Simulation summary

Calculations on the Σ5 (310)[001] symmetric tilt grain boundary in rock-salt MgO with r²SCAN yield a maximum interstitial hole radius (hole center to nearest nucleus) of 2.68 Å.

With r²SCAN, we obtain for the Σ59 (553)[1-10] symmetric tilt grain boundary in CsCl-type RhAl a maximum interstitial hole radius (hole center to nearest nucleus) of 2.11 Å.

With r²SCAN, we obtain for the Σ13(320) symmetric tilt grain boundary about the [001] axis in fcc gold a maximum interstitial hole radius (hole center to nearest nucleus) of 2.25 Å.

Calculations on the asymmetric 46.4° grain boundary (12 -11 5)/(16 -3 -5) (Σ29) in fluorite CoSi2 with r²SCAN (remark: a lower structure may exist) yield a distance from the center of the largest interstitial hole to the nearest nucleus of 2.36 Å.

Calculations on the asymmetric 78.6° tilt grain boundary about [110], (0 0 1)/(-7 7 2) in bcc Mo with r²SCAN yield a distance from the center of the largest interstitial hole to the nearest nucleus of 2.21 Å.

With r²SCAN, we obtain for the Σ83 (119)[1-10] symmetric tilt grain boundary in fcc Ag (remark: a lower structure may exist; may depend on the cell's size) a maximum interstitial hole radius (hole center to nearest nucleus) of 2.21 Å.

With r²SCAN, we obtain for the Σ59 (553)[1-10] symmetric tilt grain boundary in rock-salt TiC a maximum interstitial hole radius (hole center to nearest nucleus) of 2.15 Å.

With r²SCAN, we obtain for the asymmetric 61.9° grain boundary (1 -5 5)/(-7 -1 1) (Σ17) in bcc W (remark: a lower structure may exist) a distance from the center of the largest interstitial hole to the nearest nucleus of 2.22 Å.